Computed values

compound; case; method; remark; log10 of the net rate per site in s⁻¹, ignoring competing reactions (150 °C); log10 of the net rate per site in s⁻¹, ignoring competing reactions (250 °C); log10 of the net rate per site in s⁻¹, ignoring competing reactions (350 °C)
amorphous SiO2 film surface with an areal OH density of 4.1/nm²; "reaction [C2H3O2]* + Ru(C6H6)(chd) → [C2H3O2]Ru(C6H6)* + chd (Ru(C6H6)(chd) = (benzene)(1,3-cyclohexadiene)ruthenium) at a full inhibitor layer of acetic acid (bound by AcOH + OH* → C2H3O2* + H2O; 3.4 per nm²), less one molecule per cell,, 1.45 nm² supercell, gas pressure 10 Pa"; transition-state theory on HSE06-D3(BJ)//r2SCAN+rVV10; "not checked against measurements; from a constrained structure, not a true saddle; one patch of a glass that a learned potential made; other bonds change too; the constraint may raise the top; the slab has a lower form; the true top may be higher; with estimated vibrations"; -32.1; -26.3; -22.3